Task: estimate the DFT (PBEsol) result for the (112̄0) surface of lanthanum niobium oxide (La₆NbO₁₂) (R3̄) (10.2 Å film).
Answer: calculated bandgap energy 0.00 eV

Task: estimate the DFT (PBEsol) result for a neutral missing Al atom in aluminum oxide (Al₂O₃) (Cm) (30-atom cell).
Answer: net spin magnetic moment per cell 3 Bohr magnetons and largest on-site spin moment 0.848 Bohr magnetons

Task: estimate the DFT-LDA result for a Ti substitutional on Y (site 2 of 2) in calcium yttrium zirconium phosphide (CaY₂ZrP₄) (P2/m) (1 in 8).
Answer: density of electronic states g(E) within roughly 0.4 eV on either side of the Fermi level 0.191 states/eV per atom

Q: What does r2SCAN+SOC give for a neutral missing Pd atom (site 2 of 4) in Y₂ZrPd₉ intermetallic (P4/mmm) (24-atom cell, from the pure elements) (remark: doubtful: it includes the strain energy of another functional's geometry)?
A: The energy of formation is 1.58 eV.

Task: estimate the DFT (PBEsol) result for Pt substituting for Sn in chalcopyrite CdSnP2 (I-42d) (1 in 8).
Answer: energy of substitution 0.80 eV

Q: What does HSE06 hybrid DFT give for lanthanum indium zinc telluride (LaInZnTe₃) (P2₁/m)?
A: The calculated bandgap energy is 0.98 eV.

Q: What does r2SCAN meta-GGA give for an Ir substitutional on Pt (next to 6 Al, 2 Ni and 4 Pt) in Pt₃NiAl₂ intermetallic (C2/m) (1 in 18)?
A: The density of electronic states g(E) within roughly 0.4 eV on either side of the Fermi level is 0.414 states/eV per atom.

Task: estimate the DFT (PBEsol) result for CsFe2P2 (I4/mmm).
Answer: volume per atom 19.7 Å^3/atom